DFT results

Crystal & Space group & measured & Method & Remark & Result \\
\hline
GdBaSi₄ & No. 71 & - & SevenNet-0 (machine-learned potential) & doubtful: it relaxed to a cell whose proportions differ from the given one's by over 8% & shear modulus (Hill average) 20.24 GPa; Young's modulus (Hill average) 54.40 GPa \\
K₂IBr & No. 123 & - & r²SCAN+D4 & - & shear modulus (Hill average) 8.46 GPa; Young's modulus (Hill average) 21.80 GPa; elastic constant C11 42.57 GPa; elastic constant C12 4.35 GPa; elastic constant C13 4.84 GPa \\
B2 TiZn & Pm-3m & - & DFT (PBE) & - & shear modulus (Hill average) 46.45 GPa; Young's modulus (Hill average) 122.5 GPa; elastic constant C11 131.4 GPa; elastic constant C12 103.5 GPa; elastic constant C44 97.75 GPa; Poisson's ratio (Hill average) 0.319 \\
hexagonal diamond Si & P63/mmc & Si (Fd-3m): shear modulus 65.97 GPa (298 K, quasi-isotropic), Young's modulus 169 GPa (single crystal, bulk crystal), Vickers hardness 1100 kgf/mm²; Si (cubic, Fd-3m): longitudinal speed of sound 9 km/s; Si (phase not stated): Poisson's ratio 0.22 (isotropic average) & MACE-MPA-0 (machine-learned potential) & - & shear modulus (Hill average) 53.12 GPa; Young's modulus (Hill average) 132.3 GPa; energy relative to the diamond structure -2.89 meV/atom; Poisson's ratio (Hill average) 0.245; Vickers hardness (empirical estimate) 8.021 GPa; longitudinal speed of sound in a polycrystal 8.328 km/s \\
TiNbN₂ & No. 174 & - & SevenNet-l3i5 (machine-learned potential) & - & shear modulus (Hill average) 99.25 GPa; Young's modulus (Hill average) 259.8 GPa; elastic constant C11 321.2 GPa; elastic constant C12 193.0 GPa; elastic constant C13 121.9 GPa; elastic constant C33 542.1 GPa \\
Ti₂SiGe & No. 47 & - & MACE-MPA-0 (machine-learned potential) & - & shear modulus (Hill average) 35.91 GPa; Young's modulus (Hill average) 97.50 GPa \\
L12 Au3Pd & Pm-3m & - & PET-OMAD-S (machine-learned potential) & - & shear modulus (Hill average) 33.48 GPa; Young's modulus (Hill average) 94.32 GPa; elastic constant C11 198.8 GPa; elastic constant C12 157.9 GPa; elastic constant C44 46.56 GPa; Poisson's ratio (Hill average) 0.408 \\
CuPt-ordered GaInAs₂ & - & - & PET-OMAD-S (machine-learned potential) & - & shear modulus (Hill average) 28.93 GPa; Young's modulus (Hill average) 74.29 GPa; energy relative to the P3m1 structure -2.76 meV/atom; Poisson's ratio (Hill average) 0.284; Vickers hardness (empirical estimate) 4.368 GPa; longitudinal speed of sound in a polycrystal 4.199 km/s \\